optB88-vdW//rev-vdW-DF2 gives CH3 adsorbed on Al-terminated RuAl(100) precovered with 1.9 dmbd per nm² (1.61 nm² cell, dmbd: 2,3-dimethylbutadiene) (remark: the same calculation in rev-vdW-DF2 missed its lab check on clean surfaces; the clean surface's cell may differ in width) a shift in adsorption energy vs. the clean surface (positive if weaker) of 0.00 eV. rev-vdW-DF2 predicts that the reaction RhF6* → RhF5* + F* on Si-terminated MnP-type RhSi(011) (axes b < a < c) precovered with 7.6 CH3 per nm² (periodic surface cell of 1.58 square nanometres) (remark: the layer rearranges into a higher form than its reference, and a lower one may exist; the search may have missed a lower arrangement of the layer) has a d_TS(Rh-F), breaking bond of 3.38 angstrom, a magnitude of the TS imaginary frequency with the slab atoms held fixed of 27 cm^-1, a total net Bader charge of the adsorbed species in the TS geometry of -2.46 e and a zero-point vibrational energy correction to the forward reaction barrier of 0.00 eV. LAK on r2SCAN geometries gives an O atom (bonded to 3 In and 1 Ga; to 2 In and 1 Ga without the defect; 3.37 Å from the defect) at an O vacancy with one H 3.7 Å away (charge -1; as H on metal; the missing O was bonded to 1 In, 1 Ga and 1 Zn; the metals nearest to the vacant site are In at 2.2 Å, In at 2.6 Å, Ga at 3.3 Å, Zn at 3.6 Å and Ga at 3.8 Å) in a-In–Ga–Zn–O with cation ratio In:Ga:Zn = 2:1:1 (remark: such values missed their lab check; a learned potential made the glass; it may ionize in a larger cell; metals trap two of the electrons, and in HSE06 such forms are almost never as stable as charge +1; includes a lasting rearrangement of the glass) an electric quadrupole coupling constant C_Q of the O-17 nucleus of -3.21 MHz. r2SCAN+rVV10 predicts that an O atom (in HO2; bonded to O, and to Sn of the surface; accepting an H bond from O) of the adsorbed product of the step OH* + H2O2 → OOH* + H2O on hydroxylated rutile SnO2(110), 4.7 OH_t and 4.7 OH_b per nm² (surface coverage 0.78 nm⁻²) (remark: the product may have lower forms) has a bonded O–O distance of 1.45 angstrom, a length of the O-Sn bond to the substrate of 2.05 angstrom, a hydrogen-bond distance to the H of the donor O–H group of 2.24 angstrom and a height above the topmost non-hydrogen atom of the adsorbate-free surface of 0.1 angstrom. r2SCAN predicts that an In atom (bonded to 6 O; 3.91 Å from the defect) at an O vacancy (charge +2; the missing O was bonded to 4 Zn; nearest metals Zn at 1.9 Å, Zn at 2.0 Å, Zn at 2.1 Å, Zn at 2.9 Å and Zn at 3.3 Å) in amorphous In-Zn-O with In:Zn = 1:5 (remark: such values missed their lab check, which had only other elements; a learned potential made the glass; the sign means little, as η is near 1) has a ¹¹⁵In NQCC (C_Q) of 100 MHz and a quadrupolar asymmetry of 1. r2SCAN+rVV10//rev-vdW-DF2 predicts that the reaction Pt(CH3)3Cp(g) + 73/8 O2(g) → Pt(s) + 8 CO2(g) + 19/4 H2(g) + 9/4 H2O(g) (remark: this method missed its lab check, putting depositions too far uphill) has a ΔE_elec of reaction of -37.01 eV, a Δ_rG at 200 °C, p_i = 1 bar for every gas of -39.96 eV, a Δ_rG at 300 °C, p_i = 1 bar for every gas of -40.46 eV and a Δ_rG at 400 °C, p_i = 1 bar for every gas of -40.97 eV. r2SCAN with HSE06 band edges gives Sn on Al's site in luzonite Ga3AlAs4 [P-43m] (an ordered alloy, with the pure elements as reservoirs) (remark: not checked against measurements) a formation energy ΔE_f with the Fermi level at the center of the bandgap of 1.37 eV and a favoured charge state with the Fermi energy at the middle of the band gap of 1 e. rev-vdW-DF2 predicts that 4L-WS2 (AbA CaC AcA CbC) (site letters run upward through the stack, cations lowercase and anions uppercase) (remark: not checked against measurements; this method probably binds layers somewhat too strongly) has an E_b per interface of 22.61 meV Å⁻². r2SCAN on HSE06 geometries predicts that C_O-Mg_Ga in β-Ga2O3 [C2/m, No. 12] (charge +2, spin 1/2, on the O site with 3 Ga at a mean 1.91 Å and the Ga site with 6 O at a mean 2.00 Å, about C1 symmetry, nucleus: Mg with 5 O at 1.95 to 2.11 Å, part of the defect, 3.64 Å from the atom with the most spin) has a ²⁵Mg nuclear quadrupole coupling constant of 12.9 MHz and a spin density integrated over the atom's Voronoi cell of 0.006 electrons. r2SCAN+rVV10 gives a near-interfacial O vacancy in the am-Al2O3/SnO(001) heterostructure (2.7 Å into the amorphous Al2O3 from interface 1, total charge 0, reaction: the O vacancy + H2 → 2 H on its cations) (remark: one path at one site in one model; not checked against measurements) an E_TS − E_IS of 0.49 eV. r2SCAN gives an O atom (bonded to 2 In and 1 Zn; to 3 In and 1 Zn without the defect; 3.01 Å from the defect) at an O vacancy (charge 0; the missing O was bonded to 3 In; nearest metals In at 1.3 Å, In at 1.7 Å, In at 3.4 Å, Zn at 3.5 Å and In at 3.5 Å) in amorphous In-Zn oxide (In:Zn = 2:1) (remark: not checked against measurements; a learned potential made the glass; the structure isn't a minimum in HSE06; it may ionize in a larger cell; includes a lasting rearrangement of the glass; with the core hole its sign may differ) an O 1s binding energy shift in the initial-state approximation, relative to the O mean in the pristine film of -0.11 eV and an initial-state ΔBE(O 1s) vs. the same atom without the defect of -0.30 eV. r2SCAN predicts that a Ga atom (bonded to 5 O; 3.88 Å from the defect) at interstitial H (charge -1; as a hydroxyl; nearest metals Zn at 2.4 Å, In at 2.6 Å, In at 2.7 Å, In at 3.0 Å and In at 3.3 Å) in a-In–Ga–Zn–O with cation ratio In:Ga:Zn = 4:1:1 (remark: such values missed their lab check; a learned potential made the glass; metals trap two of the electrons, and in HSE06 such forms are almost never as stable as charge +1; includes a lasting rearrangement of the glass; the sign means little, as η is near 1) has a NQCC C_Q for Ga-71 of 16.8 MHz and a quadrupolar asymmetry of 0.95. r2SCAN+rVV10 gives diffusion of the interstitial H along the coincidence interface of C54 TiSi2(001) with two sheets of graphene (matched at 1:4 surface cells, rotated by 0.1°, graphene strained by -2.8% and -3.4%, with a the shortest axis and c the longest) (remark: the same calculation in r2SCAN missed its lab check; an idealized interface) a migration energy along [110] of 0.82 eV, an E_m in the plane, perpendicular to [110] of 0.82 eV, a lowest-direction migration energy relative to bulk of 0.42 eV and a migration barrier in the easiest direction minus the bulk's, plus the segregation energy of -0.33 eV. ωB97X-D3(BJ) predicts that the vapor-phase oxidative addition (OA) step RuCl2(CO)2 + N2H4 → Ru(NH2)2Cl2(CO)2 has a Hirshfeld (stockholder) charge of ruthenium in the product of 0.51 e. r2SCAN predicts that O vacancy near the amorphous La2O3/amorphous HfO2 interface (0.5 Å into the amorphous La2O3 from interface 1, total charge +2, reaction: among the atoms of H in the O vacancy + H on a nearby anion, a step that breaks La-O, La-O, La-O, La-O, La-H, Hf-O, Hf-H and O-H and forms La-H, La-O, La-O, La-O, La-H, La-H, O-H, Hf-O and Hf-H) (remark: one path at one site in one model; may include a change elsewhere in the stack; the reactants have a lower arrangement; not checked against measurements) has an energy difference between final and initial states, E_f − E_i of -0.14 eV. HSE06 at r2SCAN's lattice predicts that Be_In-Mg_In in cubic InP [F-43m, No. 216] (charge 0, Cs symmetry, local vibrational mode: the 3rd highest of 11 found about its light atoms) (remark: the defect has a further local mode, which wasn't calculated; further local modes may be missing) has an ω_harm (64-site cell, 1 k-point) of 398 cm^-1.